Simulation summary

crystal  symmetry  theory  theoretical minimum direct band gap [eV]  theoretical E_gap with SO coupling [eV]  theoretical smallest direct gap including spin–orbit coupling (SOC) [eV]
RbCeAgSe₃  Cmcm, No. 63  HSE  1.78  1.43  1.59